Compound, Symmetry, System, Functional, Remark, Result
Zr3NbC2N2, R-3m, -, r2SCAN-L, -, average DOS within approximately ±0.4 eV of the Fermi level 0.318 states/eV per atom
MoN (molybdenum mononitride), P63/mmc, "lutetium replacing molybdenum (site 1 of 2), 6.25% Lu doping", hybrid DFT (HSE06), -, average DOS within approximately ±0.4 eV of the Fermi level 0.292 states/eV per atom
Ba2GeTe5, Cm, "neutral Ba vacancy, 32-atom cell", optB88-vdW, -, average DOS within approximately ±0.4 eV of the Fermi level 0.375 states/eV per atom
PtAu2, I4/mmm, "Ni substituting for Pt, 1 in 9", optB88-vdW, -, average DOS within approximately ±0.4 eV of the Fermi level 0.570 states/eV per atom
Hf6CoP2, P31m, "niobium replacing hafnium (14-fold site), 1/18 substitution", hybrid DFT (HSE06), -, average DOS within approximately ±0.4 eV of the Fermi level 0.444 states/eV per atom
PtNi6Ge, P-6m2, "neutral nickel vacancy defect (site 1 of 2), cell size N_atoms = 24", DFT (PBEsol), -, average DOS within approximately ±0.4 eV of the Fermi level 1.429 states/eV per atom; spin polarisation in the vicinity of the Fermi level -20.88 %; total spin moment per cell 4.826 μB; largest atomic spin magnetic moment 0.314 μB
WV2O5N, Cm, middle one of the dopant pairs, OFR2, -, average DOS within approximately ±0.4 eV of the Fermi level 0.315 states/eV per atom; spin polarisation in the vicinity of the Fermi level 93.46 %; total spin moment per cell 6 μB; largest atomic spin magnetic moment 1.681 μB
Mg5In4Ga, P4/mmm, "neutral magnesium vacancy defect (site 3 of 3), cell size N_atoms = 40", DFT (r2SCAN), -, average DOS within approximately ±0.4 eV of the Fermi level 0.361 states/eV per atom
Ta5Al3, Fmmm, "hafnium replacing tantalum (14-fold site), 1/20 substitution", optB86b-vdW, -, average DOS within approximately ±0.4 eV of the Fermi level 0.538 states/eV per atom
famatinite (Cu3SbS4), -, "gallium replacing copper (site 2 of 2), 1/12 substitution", DFT (r2SCAN), -, average DOS within approximately ±0.4 eV of the Fermi level 0.345 states/eV per atom
CaPt3B, P4mm, -, hybrid DFT (HSE06), doubtful, average DOS within approximately ±0.4 eV of the Fermi level 0.300 states/eV per atom
Nb3Au, Pm-3n, -, vdW-DF3-opt1, -, average DOS within approximately ±0.4 eV of the Fermi level 1.183 states/eV per atom